Simulation summary

1. GeSe2 (germanium diselenide) [P-3m1]: r²SCAN λ (r2SCAN, 0.1 holes/atom) 0.78, Allen–Dynes log-average phonon frequency (0.1 holes/atom, r2SCAN) 6.7 meV, anisotropic Tc at a doping of 0.1 holes per atom (r2SCAN) 3.2 K, SC transition temperature (r2SCAN, hole-doped, 0.1 h⁺/atom) 3.0 K
2. AgMgGaTe3 [Cm]: r²SCAN λ (r2SCAN, 0.1 holes/atom) 0.22, Allen–Dynes log-average phonon frequency (0.1 holes/atom, r2SCAN) 6.4 meV, anisotropic Tc at a doping of 0.1 holes per atom (r2SCAN) 0.0 K, SC transition temperature (r2SCAN, hole-doped, 0.1 h⁺/atom) 0.0 K
3. Ag2HgGeSe4 [I-42m]: r²SCAN λ (r2SCAN, 0.1 holes/atom) 0.39, Allen–Dynes log-average phonon frequency (0.1 holes/atom, r2SCAN) 6.3 meV, anisotropic Tc at a doping of 0.1 holes per atom (r2SCAN) 0.2 K, SC transition temperature (r2SCAN, hole-doped, 0.1 h⁺/atom) 0.2 K
4. half-Heusler NbRuSb [F-43m]: r²SCAN λ (r2SCAN, 0.1 holes/atom) 0.27, Allen–Dynes log-average phonon frequency (0.1 holes/atom, r2SCAN) 20.0 meV, anisotropic Tc at a doping of 0.1 holes per atom (r2SCAN) 0.0 K, SC transition temperature (r2SCAN, hole-doped, 0.1 h⁺/atom) 0.0 K
5. CuSbS [Pnma]: r²SCAN λ (r2SCAN, 0.1 holes/atom) 0.21, Allen–Dynes log-average phonon frequency (0.1 holes/atom, r2SCAN) 10.9 meV, anisotropic Tc at a doping of 0.1 holes per atom (r2SCAN) 0.0 K, SC transition temperature (r2SCAN, hole-doped, 0.1 h⁺/atom) 0.0 K
6. AgCuZnSiTe4 [I-4]: r²SCAN λ (r2SCAN, 0.1 holes/atom) 0.27, Allen–Dynes log-average phonon frequency (0.1 holes/atom, r2SCAN) 8.3 meV, anisotropic Tc at a doping of 0.1 holes per atom (r2SCAN) 0.0 K, SC transition temperature (r2SCAN, hole-doped, 0.1 h⁺/atom) 0.0 K
7. Cd3BeTe4 [P-43m]: r²SCAN λ (r2SCAN, 0.1 holes/atom) 0.39, Allen–Dynes log-average phonon frequency (0.1 holes/atom, r2SCAN) 8.3 meV, anisotropic Tc at a doping of 0.1 holes per atom (r2SCAN) 0.3 K, SC transition temperature (r2SCAN, hole-doped, 0.1 h⁺/atom) 0.3 K
8. MgZn3S4 [I-42m]: r²SCAN λ (r2SCAN, 0.1 holes/atom) 0.24, Allen–Dynes log-average phonon frequency (0.1 holes/atom, r2SCAN) 14.8 meV, anisotropic Tc at a doping of 0.1 holes per atom (r2SCAN) 0.0 K, SC transition temperature (r2SCAN, hole-doped, 0.1 h⁺/atom) 0.0 K
9. Ag2MgSnTe4 [I-4]: r²SCAN λ (r2SCAN, 0.1 holes/atom) 0.46, Allen–Dynes log-average phonon frequency (0.1 holes/atom, r2SCAN) 4.2 meV, anisotropic Tc at a doping of 0.1 holes per atom (r2SCAN) 0.4 K, SC transition temperature (r2SCAN, hole-doped, 0.1 h⁺/atom) 0.3 K
10. Cu2HgGeSe3S [Cm]: r²SCAN λ (r2SCAN, 0.1 holes/atom) 0.29, Allen–Dynes log-average phonon frequency (0.1 holes/atom, r2SCAN) 10.7 meV, anisotropic Tc at a doping of 0.1 holes per atom (r2SCAN) 0.0 K, SC transition temperature (r2SCAN, hole-doped, 0.1 h⁺/atom) 0.0 K
11. Ag2BeGeTe4 [I-4]: r²SCAN λ (r2SCAN, 0.1 holes/atom) 0.51, Allen–Dynes log-average phonon frequency (0.1 holes/atom, r2SCAN) 7.0 meV, anisotropic Tc at a doping of 0.1 holes per atom (r2SCAN) 1.0 K, SC transition temperature (r2SCAN, hole-doped, 0.1 h⁺/atom) 0.9 K
12. BiCuPdS3 [P212121]: r²SCAN λ (r2SCAN, 0.1 holes/atom) 0.49, Allen–Dynes log-average phonon frequency (0.1 holes/atom, r2SCAN) 11.4 meV, anisotropic Tc at a doping of 0.1 holes per atom (r2SCAN) 1.3 K, SC transition temperature (r2SCAN, hole-doped, 0.1 h⁺/atom) 1.1 K